Computed values

Within PBEsol ΔSCF on r2SCAN+rVV10 geometries, an O atom (bonded to C, and to Ru of the surface) of intact adsorbed EtCOOH on bare Ru(0001) slab (surface concentration Γ = 0.99 nm⁻²) (remark: not checked against measurements) is found to have a core-level O 1s binding-energy shift (relative to O bonded to C in gaseous EtCOOH, after adding the adsorbate-free surface's work function) of -0.68 eV.
Within r2SCAN+rVV10, the reaction Si-N + HF → Si-F + H-N of one molecule with one Si-N bond in amorphous SiCN:H with a hydrogen content of 39 at.% (simulation cell Si36N22C28H54) (local environment of one bond selected as typical: 1.72 Å long, 3 N and 1 C on the attacked Si, 1 H and 2 Si on the outgoing N, whose other bonds lie at 118° and 128° to it) (remark: the glass is a bond-switching model) is found to have a ZPE(pre-reaction complex) − ZPE(free molecule) − ZPE(empty glass) of 0.05 eV and a zero-point vibrational energy correction to the reaction energy (isolated molecule and bare glass as reactants) of 0.13 eV.
Within a collision-limit estimate on PBE0-D3(BJ), the gas-phase reaction ZrF4 → ZrF3 + F (remark: not checked against measurements) is found to have an upper limit of log10 k∞ (k∞ in s⁻¹) at 200 °C of -52.8, an upper limit of log10 k∞ (k∞ in s⁻¹) at 300 °C of -40.6 and an upper limit of log10 k∞ (k∞ in s⁻¹) at 400 °C of -32.0.
the gas-phase ion-pair formation e⁻ + AsH2(NEtMe) → AsH(NEtMe)⁺ + H⁻ + e⁻ was studied in B2GP-PLYP-D3(BJ)//ωB97X-D3(BJ) (remark: not checked against measurements), where its thermochemical threshold E_th(0 K) equals 8.80 eV.
Within transition-state theory on optB88-vdW//r2SCAN+rVV10, the reaction Hf(NMe2)4 → Hf(NMe2)3* + NMe2* (Hf(NMe2)4 = tetrakis(dimethylamido)hafnium) at a full inhibitor layer of ethanol (bound by EtOH → C2H5O* + ½ H2; 6.7 per nm²) on W(110) (clean surface) (surface cell area 1.48 nm², p = 10 Pa) (remark: not checked against measurements; a higher saddle may lie on the way; the inhibitors move aside, over an unknown barrier; with estimated vibrations) is found to have a decadic logarithm of the rate coefficient in s⁻¹ for reaction out of the adsorbed state at 250 °C of -30.2.
the reaction CH3C(CH3)OH* → CH3C(CH2)OH* + H* on Cu(111) was studied in r2SCAN+rVV10//rev-vdW-DF2 (remark: the same calculation in rev-vdW-DF2 missed its lab check), where its activation energy from the adsorbed reactant equals 0.62 eV.
Within B2GP-PLYP-D3(BJ)//ωB97X-D3(BJ), gaseous TaHF3⁻ (singlet, anion of: trifluorohydridotantalum) is found to have an electronic energy of the triplet state with respect to the singlet state of 0.43 eV.
Within RPBE on r2SCAN geometries, Ta-site Re in amorphous Ta36Si14N50 (sample mean, one value per site) (remark: not checked against measurements; a learned potential made the glass; the electronic state varies in some hops; only 1 site gave a value; sites were chosen for an easy hop of the host's atom) is found to have an energy barrier for hopping into an adjacent Ta vacancy of 1.70 eV and a vacancy-mechanism activation energy referenced to Ta self-diffusion, ΔE_m − E_b with E_b positive for attraction of 1.75 eV.
The etch step *MoBr3 + *Br → MoBr4(g) (the Mo is an adatom, and takes Br from the terrace) on Mo(110) with a terrace Br coverage of 3.6 nm⁻² (surface area of 1.12 nm² per cell) was studied in r2SCAN+rVV10 (remark: not checked against measurements; the initial surface has a lower form), where its reaction energy excluding product desorption equals -0.12 eV.
HF/a-InGaZnO4 (coverage 0.9 nm⁻², clean starting surface) (surface area of 1.16 nm² per cell) was studied in r2SCAN+rVV10 (remark: one patch of a glass that a learned potential made), where its E_HOMO of the slab's top half (vs. vacuum level) equals -6.70 eV and its lowest unoccupied state in the upper half of the slab, referenced to the vacuum level equals -4.78 eV.
Within ωB97M-V//ωB97X-D3(BJ), dissociative ionization of gaseous IrS3 into IrS2 + S⁺ + 2 e⁻ by electron impact (remark: not checked against measurements; spin-contaminated) is found to have a thermochemical threshold E_th(0 K) of 14.01 eV.
Au substituting for Si (AuSi) in 4H-carborundum (Wyckoff 2b site, 4-fold coordinated by C, mean neighbour distance 1.89 Å) was studied in DD-RSH-CAM, where its emission linewidth at 300 K for hole capture by the -1 charge state equals 0.36 eV.
An In atom (bonded to 4 O; to 5 O without the defect; 2.49 Å from the defect) at an O vacancy (charge +2; the missing O was bonded to 1 In and 2 Ga; nearest metals Ga at 2.3 Å, In at 2.5 Å, Ga at 2.6 Å, In at 3.1 Å and In at 3.6 Å) in amorphous indium gallium zinc oxide with an atomic ratio of In:Ga:Zn = 2:1:1 was studied in DFT (r2SCAN) (remark: not checked against measurements; a learned potential made the glass; without the cell's charged background, about 0.2 eV higher per unit of positive charge; with the core hole its sign may differ), where its initial-state ΔBE(In 1s) vs. the In mean in the defect-free film equals 0.26 eV and its In 1s binding energy shift without final-state effects, relative to the same atom in the absence of the defect equals -0.04 eV.
Pentakis(dimethylamido)tantalum adsorbed on amorphous SiO2 with 4.1 OH per nm² (1.45 nm² cell, gas at 10 Pa) was studied in transition-state theory on r2SCAN+rVV10 (remark: not checked against measurements; one patch of a glass that a learned potential made; the slab has a lower form), where its log₁₀ of the equilibrium fractional surface coverage of the undissociated molecule at 250 °C, reactions excluded equals -4.4.
Within r2SCAN-D4/SMD//B3LYP-D4, F⁻-induced Si–Ge bond scission in the SiGe model cluster SiH3-GeH3 in water (3 additional explicit H₂O, etchant at 1 mol L⁻¹, associative reaction path) (remark: this method missed its lab check) is found to have a G(reactant complex) − G(separated reactants) at 25 °C of 35.0 kJ/mol, a Gibbs free energy change at 25 °C from the separated reactants to transition state 1 (Si-F bond-forming step) of 52.2 kJ/mol, a Gibbs free energy at 25 °C of adduct intermediate Int1 referenced to the infinitely separated reactants of 43.2 kJ/mol, a Gibbs free energy change at 25 °C from the separated reactants to the second intermediate, with the bond broken and a new group bonded to the central atom of 64.5 kJ/mol, a G(Int3) − G(separated reactants) at 25 °C (Int3: bond cleaved, new group on the centre) of 60.4 kJ/mol and a fourth transition-state free energy with respect to infinitely separated reactants (hydrogen transfer, 25 °C) of 65.0 kJ/mol.
a freestanding (100)-oriented antipolar Pbca ZrO2 thin film with a thickness of 6 cation layers (3 adsorbed H2O per face per 27 Å² surface unit cell, indices based on a 10.1 × 5.3 × 5.1 Å unit cell) was studied in r2SCAN on r2SCAN+rVV10 geometries (remark: not checked against measurements; some molecules are loosely bound and turn easily; sensitive to the arrangement of H), where its size of the vacuum-level shift from one face to the other equals 0.01 eV.